Calculated properties

compound, space group, case, functional, remark, energy per atom relative to the bulk crystal at 0 K [eV/atom], excess energy normalized by the nominal surface area at 0 K [J/m^2]
Ta2N, P-3m1, "free-standing 0.65 nm diameter [0001] nanowire, 12 atoms per repeat, as Ta8N4", DFT-r2SCAN, "not checked against measurements; magnetic here, unlike the bulk, perhaps spuriously", 1.526, 2.95